Simulation summary

At the r2SCAN with independent particles and HSE06's gap, at 589 nm level, Sr4Al6O11Te in Cm shows a birefringence at 589 nm (if below the direct band gap) of 0.025 and a refractive index n at 589 nm (below the direct band gap) of 1.84. At the r2SCAN+rVV10 with independent particles and HSE06's gap, at 589 nm level, rhombohedral barium titanate shows a birefringence at 589 nm (if below the direct band gap) of 0.070 and a refractive index n at 589 nm (below the direct band gap) of 2.31.